crystal  symmetry  functional  plasma frequency [eV]  rms Fermi velocity [×10⁵ m/s]  resistivity times mean free path [×10⁻¹⁶ Ω m²]  lowest plasma frequency [eV]  highest plasma frequency [eV]  resistivity times mean free path along best axis [×10⁻¹⁶ Ω m²]
Ni$_2$PdAs  Cmcm, No. 63  r²SCAN  4.37  4.53  12.2  3.80  5.04  9.12
Ti4PdPt  P4/mmm  r²SCAN  4.74  5.05  11.3  3.63  5.21  9.54
manganese diphosphide  Pnnm, No. 58  r²SCAN  1.39  1.74  51.9  1.11  1.62  45.9
SrAg$_6$Zn$_6$  Immm, No. 71  r²SCAN  5.95  8.57  12.6  5.80  6.05  12.1